DFT results

According to DFT (PBEsol), YTaGe (#129) (with the lattice vectors of YZrGe) has a ρλ product along [001] of 28.20 10⁻¹⁶ Ω m². According to PET-OMat-S (machine-learned potential), MgTiFe4 (F-43m) has an aggregate compressional wave velocity VP of 5.866 km s⁻¹, an aggregate shear-wave velocity VS of 3.537 km s⁻¹ and an elastic Debye temperature θD of 496.3 K. At the DFT (PBEsol) level, FePd2Cu (#123) shows a bulk modulus B of 187 GPa. According to SCAN, ScAu4Al (#216) has an electronic DOS in a window of about ±0.2 eV centered on the Fermi energy of 0.253 states/eV per atom.